Computed values

RaZnAsF in P4/nmm, at 300 kelvin | r2SCAN | median mean free path of heat-carrying phonons: 20 nm | median group velocity of heat-carrying phonons: 1.7 km s⁻¹ | median lifetime of heat-carrying phonons: 13 ps
LuBiO3 in Pnma, at 300 kelvin | r2SCAN | median mean free path of heat-carrying phonons: 30 nm | median group velocity of heat-carrying phonons: 2.0 km s⁻¹ | median lifetime of heat-carrying phonons: 15 ps
RbLa2NbO6 in C2/m, at 300 K | r2SCAN | median mean free path of heat-carrying phonons: 35 nm | median group velocity of heat-carrying phonons: 2.6 km s⁻¹ | median lifetime of heat-carrying phonons: 12 ps
LaInTe2 in Amm2, at 300 K | r2SCAN+rVV10 | median mean free path of heat-carrying phonons: 6.7 nm | median group velocity of heat-carrying phonons: 1.7 km s⁻¹ | median lifetime of heat-carrying phonons: 3.9 ps
SrSc2F8 in C2/m, at 300 kelvin | r2SCAN | median mean free path of heat-carrying phonons: 4.3 nm | median group velocity of heat-carrying phonons: 2.8 km s⁻¹ | median lifetime of heat-carrying phonons: 1.6 ps
stannite Cu2BeSnS4, at 600 kelvin | r2SCAN | median mean free path of heat-carrying phonons: 58 nm | median group velocity of heat-carrying phonons: 2.7 km s⁻¹ | median lifetime of heat-carrying phonons: 18 ps
YInO3 in P63cm, at 300 K | r2SCAN | median mean free path of heat-carrying phonons: 100 nm | median group velocity of heat-carrying phonons: 3.1 km s⁻¹ | median lifetime of heat-carrying phonons: 25 ps
PdSnS in Pca2_1, at 300 kelvin | r2SCAN | median mean free path of heat-carrying phonons: 120 nm | median group velocity of heat-carrying phonons: 2.4 km s⁻¹ | median lifetime of heat-carrying phonons: 40 ps
hexagonal Ge2Sb2Te5 in P-3m1, at 300 kelvin | r2SCAN+rVV10 | median mean free path of heat-carrying phonons: 8.6 nm | median group velocity of heat-carrying phonons: 1.3 km s⁻¹ | median lifetime of heat-carrying phonons: 7.4 ps
Cu3TaTe3S in R3m, at 600 kelvin | r2SCAN+rVV10 | median mean free path of heat-carrying phonons: 42 nm | median group velocity of heat-carrying phonons: 1.8 km s⁻¹ | median lifetime of heat-carrying phonons: 19 ps
BaSbAsO6 in P312, at 600 K | r2SCAN | median mean free path of heat-carrying phonons: 12 nm | median group velocity of heat-carrying phonons: 2.8 km s⁻¹ | median lifetime of heat-carrying phonons: 5.0 ps
CuAl2O4 in Cm, at 300 kelvin | r2SCAN | median mean free path of heat-carrying phonons: 24 nm | median group velocity of heat-carrying phonons: 3.8 km s⁻¹ | median lifetime of heat-carrying phonons: 6.4 ps